Computed values

[GGA-PBE] NbIr₃, (111) surface slab, ca. 9 Å thick, outermost iridium exchanged for cobalt: mean nearest-neighbour distance = 2.563 Å, height difference Δz between the highest and lowest atoms = 6.474 Å
[GGA-PBE] (110) chalcopyrite beryllium silicon nitride surface, film thickness 5.8 Å: mean nearest-neighbour distance = 1.680 Å, film thickness (nucleus to nucleus) = 4.429 Å, shortest interatomic contact = 1.616 Å
[GGA-PBEsol] (100) Pd₂InSb surface in Pmn2₁, film thickness 3.9 Å: mean nearest-neighbour distance = 2.633 Å, film thickness (nucleus to nucleus) = 3.107 Å, shortest interatomic contact = 2.612 Å
[GGA-PBE] RhCo in P-6m2, (11-20) surface, 6.6 Å film: mean nearest-neighbour distance = 2.479 Å, film thickness (nucleus to nucleus) = 5.269 Å, shortest interatomic contact = 2.397 Å
[GGA-PBEsol] (101̄1) Ba₂P surface in R3̄m, film thickness 11.7 Å: mean nearest-neighbour distance = 3.078 Å, film thickness (nucleus to nucleus) = 9.245 Å, shortest interatomic contact = 3.019 Å
[GGA-PBEsol] (112̄0) hcp silver surface, film thickness 4.3 Å: mean nearest-neighbour distance = 2.771 Å, film thickness (nucleus to nucleus) = 2.748 Å, shortest interatomic contact = 2.748 Å
[GGA-PBEsol] PbSnSSe in R3m, (11-20) surface, 8.4 Å film: mean nearest-neighbour distance = 2.695 Å, film thickness (nucleus to nucleus) = 6.459 Å, shortest interatomic contact = 2.626 Å
[GGA-PBEsol] (101̄0) L11 NiCu surface, film thickness 3.6 Å: mean nearest-neighbour distance = 2.382 Å, film thickness (nucleus to nucleus) = 2.518 Å, shortest interatomic contact = 2.318 Å
[GGA-PBEsol] VPtNi in C2/c, (001) surface, 10.7 Å film: mean nearest-neighbour distance = 2.520 Å, film thickness (nucleus to nucleus) = 8.567 Å, shortest interatomic contact = 2.485 Å
[GGA-PBEsol] (010) RhWO₂S₂ surface in Cmmm, film thickness 12.0 Å: mean nearest-neighbour distance = 2.109 Å, film thickness (nucleus to nucleus) = 11.46 Å, shortest interatomic contact = 2.015 Å
[GGA-PBEsol] CaSO₄ (calcium sulfate) in F4̄3m, (110) facet, film thickness 9.0 Å: mean nearest-neighbour distance = 1.584 Å, film thickness (nucleus to nucleus) = 8.148 Å, shortest interatomic contact = 1.437 Å
[GGA-PBE] (112̄0) hexagonal tungsten mononitride surface in P6̄m2, film thickness 5.7 Å: mean nearest-neighbour distance = 2.107 Å, film thickness (nucleus to nucleus) = 4.134 Å, shortest interatomic contact = 2.087 Å
[GGA-PBE] (010) GaAlSb₂ surface in Cm, film thickness 8.4 Å: mean nearest-neighbour distance = 2.744 Å, film thickness (nucleus to nucleus) = 6.588 Å, shortest interatomic contact = 2.634 Å
[LDA] (010) PtNiSi₂ surface in Pmc2₁, film thickness 11.5 Å: mean nearest-neighbour distance = 2.298 Å, film thickness (nucleus to nucleus) = 10.18 Å, shortest interatomic contact = 2.246 Å
[GGA-PBEsol] Cu in Fm-3m, (110) surface, 6.3 Å film: mean nearest-neighbour distance = 2.453 Å, film thickness (nucleus to nucleus) = 4.890 Å, shortest interatomic contact = 2.445 Å
[LDA] (001) ZnSb₂ surface in Pa3̄, film thickness 13.1 Å: mean nearest-neighbour distance = 2.684 Å, film thickness (nucleus to nucleus) = 11.67 Å, shortest interatomic contact = 2.669 Å
[GGA-PBEsol] RuO₂ (ruthenium dioxide) in P4₂/mnm, (100) facet, film thickness 4.5 Å: mean nearest-neighbour distance = 1.887 Å, film thickness (nucleus to nucleus) = 3.957 Å, shortest interatomic contact = 1.885 Å
[GGA-PBE] (110) B2 nickel monoaluminide surface in Pm3̄m, film thickness 16.4 Å: mean nearest-neighbour distance = 2.479 Å, film thickness (nucleus to nucleus) = 14.46 Å, shortest interatomic contact = 2.420 Å
[GGA-PBEsol] (110) CoTi surface in Pm3̄m, film thickness 16.6 Å: mean nearest-neighbour distance = 2.495 Å, film thickness (nucleus to nucleus) = 14.66 Å, shortest interatomic contact = 2.346 Å
[GGA-PBEsol] In₂O₃ (indium oxide) in C2/c, (001) facet, film thickness 10.6 Å: mean nearest-neighbour distance = 2.045 Å, film thickness (nucleus to nucleus) = 9.529 Å, shortest interatomic contact = 1.935 Å
[GGA-PBEsol] (001) B1 scandium nitride surface, film thickness 9.0 Å: mean nearest-neighbour distance = 2.171 Å, film thickness (nucleus to nucleus) = 6.596 Å, shortest interatomic contact = 2.160 Å
[LDA] (100) NbMoAs₂ surface in Imm2, film thickness 6.7 Å: mean nearest-neighbour distance = 2.500 Å, film thickness (nucleus to nucleus) = 5.358 Å, shortest interatomic contact = 2.462 Å
[GGA-PBE] (110) PdNiAg₂ surface in Pmmm, film thickness 4.6 Å: mean nearest-neighbour distance = 2.631 Å, film thickness (nucleus to nucleus) = 2.460 Å, shortest interatomic contact = 2.357 Å
[GGA-PBEsol] ScIn2GaN4 in R-3m, (11-20) surface, 4.8 Å film: mean nearest-neighbour distance = 2.134 Å, film thickness (nucleus to nucleus) = 3.313 Å, shortest interatomic contact = 2.037 Å